First-principles data

TiSiO₄ [P6₃mc, no. 186] by SCAN (remark: doubtful: it includes the strain energy of another functional's geometry) => formation energy -3.1 eV per atom
Sn₂CSi₅ [Cmm2, no. 35] by PET-OMAD-S (machine-learned potential) => formation energy 0.3 eV per atom